Simulation summary

crystal & space group & system & functional & remark & electric quadrupole interaction constant eQV_zz/h of O-17 [MHz] & Voronoi spin population of the atom [electrons] \\
\hline
monoclinic hafnium oxide & P2_1/c, monoclinic & pair made of a Si atom occupying a Hf lattice site and a Si atom occupying a Hf lattice site, charge -1, spin 1/2, about C1 symmetry, nucleus: O with 3 Hf at 2.11 to 2.21 Å, 2.59 Å from the atom with the most spin & r²SCAN on HSE06 geometries & this charge is never the stable one & 0.87 & 0.058 \\